Rh (fcc) sigma-9 (114)[1-10] symmetric tilt boundary containing Al, solute on a boundary-plane Rh site, areal density one per 1.23 nm²; DFT-r2SCAN (remark: this method missed its lab check); segregation energy from a substitutional site in bulk Rh (negative if bound) -0.17 eV